Calculated properties

| Crystal | Symmetry | Method | Spin polarization near the Fermi level [%] | Maximum atom-resolved spin moment [μB] |
|---|---|---|---|---|
| gadolinium ditelluride (GdTe<sub>2</sub>) | P4/nmm, No. 129 | HSE06 | 13.09 | 7.090 |